When an In atom (with a share of the trapped electrons; neighbours O at 2.13, 2.15, 2.19 and 2.35 Å; nearest metal In at 3.10 Å; 1.92 Å from the defect) at an O vacancy (charge 0; the missing O was bonded to 2 In and 2 Zn; nearest metals In at 1.6 Å, In at 1.9 Å, Zn at 2.4 Å, Zn at 3.1 Å and Ga at 3.6 Å) in a-InGaZnO₄ (low density, 5.53 g/cc) is calculated with LAK on r²SCAN geometries (remark: such values missed their lab check, which had only other elements; a learned potential made the glass), the C_Q(¹¹⁵In) is -93 MHz and the EFG asymmetry parameter η is 0.70.